| Crystal | Symmetry | System | Functional | Remark | Result |
|---|---|---|---|---|---|
| La3CuO2S3 | Pnma | La on Cu's site | r²SCAN with HSE06 band edges | further charges may be stable | N_unpaired (q = +2) 0.00; N_unpaired (q = +1) 1 |
| Sn₂P₂Se₆ | P2₁/c | (010) facet, terminated by Se over half a plane of Se and Sn | r²SCAN+rVV10 | - | mean of the two principal surface stresses (tension positive) 0.2 N/m |
| Si | - | Siᵢ–Ga_Si pair | HSE06 | Ga_Si–Si_i(+1) has rearranged away from the named sites | binding energy of the complex (Fermi level at the valence band maximum, > 0 is attractive) 1.76 eV; binding energy of the complex (Fermi level in the middle of the gap, > 0 is attractive) 1.76 eV; binding energy of the complex (Fermi level at the conduction band minimum, > 0 is attractive) 0.74 eV; binding energy of the complex (neutral pair from neutral constituents, > 0 is attractive) 1.93 eV |
| Be₅Pd | F4̄3m | (100) facet, terminated by half a plane of Be over 2 Be | r²SCAN | - | E_vac − EF 4.8 eV |
| AgIn₀.₇₃₃Al₀.₂₆₇O₂ | R3̄m | disordered solid solution | r²SCAN | - | formation energy from the elements -1.5 eV/atom |
| orthorhombic MnCu₂GeS₄ | - | (110) facet, terminated by MnS over CuS | r²SCAN | - | S surface-atom displacement along the outward normal, referenced to the slab center 0.09 angstrom; Mn surface-atom displacement along the outward normal, referenced to the slab center -0.71 angstrom |
| Ta₃In₂Cl₉ | C2/m | V_Ta defect, crystallographic position 8j, x/a = 0.13, y/b = 0.4, z/c = 0.14 | r²SCAN+rVV10 with HSE06 band edges | further charges may be stable | acceptor level (0/-) above Ev 0.41 eV; acceptor level (0/-) below Ec 1.26 eV; double acceptor level (-/2-) above Ev 0.60 eV; double acceptor level (-/2-) below Ec 1.06 eV; triple acceptor level (2-/3-) above Ev 1.55 eV; triple acceptor level (2-/3-) below Ec 0.12 eV |
| Ca2CuFeO3S | P4/nmm | (100) surface, ending in Ca2CuFeO3S over Ca2CuFeO3S, from the bulk band edges | r²SCAN | - | conduction band minimum below the vacuum level 2.7 eV |
| AgSr₄F₁₀ | R3̄m | (011̄5) facet, terminated by 5 F over Sr₄Ag | r²SCAN | - | μ_loc (topmost Ag atoms) 0.57 μ_B |
| CdCu₂GeSe₂S₂ | C2 | Sb_Ge defect | r²SCAN with HSE06 band edges | - | N_unpaired (q = +1) 0.00; N_unpaired (q = 0) 1; N_unpaired (q = -1) 0.00 |
| BaAgSn3 | I4mm | (001) surface, ending in half a plane of Ba over Ag | r²SCAN | - | E_vac − EF 1.6 eV |
| MnBa₂O₃ | C2/c | (101̄) facet, terminated by BaMn over BaO₂ | r²SCAN+U | - | surface LUMO depth below the bulk conduction band minimum 0.80 eV; mean of the two principal surface stresses (tension positive) 0.8 N/m |
| Mg3ZnO4 | Cm | Li on Mg's site, site 2a at 0.25 0 0.92 | r²SCAN with HSE06 band edges | further charges may be stable | N_unpaired (q = 0) 1; N_unpaired (q = -1) 0.00 |
| beta-TaON | P21/c | interstitial Ta, in the growth that favours it most | r²SCAN with HSE06 band edges | further charges may be stable | E_f(q = +5, EF = E_VBM) -4.67 eV; E_f(q = +4, EF = E_VBM) -3.46 eV; E_f(q = +3, EF = E_VBM) -1.90 eV; E_f(q = +2, EF = E_VBM) 0.22 eV; E_f(q = +1, EF = E_VBM) 2.45 eV |
| Ba4SrCa4 | I4/mmm | (101) surface, ending in 2 Ca over Ba | r²SCAN | - | E_vac − EF 2.5 eV |
| HgNa₄P₂ | R3̄m | Na_Hg defect | r²SCAN+rVV10 with HSE06 band edges | further charges may be stable | acceptor level (0/-) above Ev 0.66 eV; acceptor level (0/-) below Ec 0.92 eV |